Computed values

BeSc2Te4 (Pnma) by the study of doping limits (r2SCAN+rVV10, against HSE06's band edges) -> p-type doping limit above the VBM -0.40 eV, n-type doping limit below the conduction band minimum 0.21 eV
ordered Cd0.5Zn0.5Sb (P212121) by the study of doping limits (r2SCAN+rVV10, against HSE06's band edges) -> p-type doping limit above the VBM -0.58 eV, n-type doping limit below the conduction band minimum 0.15 eV
BeSnAs2 (Pna21) by the study of doping limits (r2SCAN, against HSE06's band edges) -> p-type doping limit above the VBM -0.57 eV, n-type doping limit below the conduction band minimum 0.01 eV
Li3InGeSe5 (Pna21) by the study of doping limits (r2SCAN, against HSE06's band edges) -> p-type doping limit above the VBM 0.69 eV, n-type doping limit below the conduction band minimum 0.70 eV, lower of the two doping limits, each measured into the gap from its band edge 0.69 eV
r-BS (R-3m) by the study of doping limits (r2SCAN+rVV10, against HSE06's band edges) -> p-type doping limit above the VBM -1.99 eV, n-type doping limit below the conduction band minimum 0.23 eV
Cu2S3 (C2) by the study of doping limits (r2SCAN+rVV10, against HSE06's band edges) -> p-type doping limit above the VBM -0.98 eV, n-type doping limit below the conduction band minimum 0.47 eV
CdTe (cadmium telluride) by the study of doping limits (r2SCAN, against HSE06's band edges) -> p-type doping limit above the VBM -0.24 eV, n-type doping limit below the conduction band minimum -0.43 eV
GaGe2P (R3m) by the study of doping limits (r2SCAN, against HSE06's band edges) -> p-type doping limit above the VBM -0.59 eV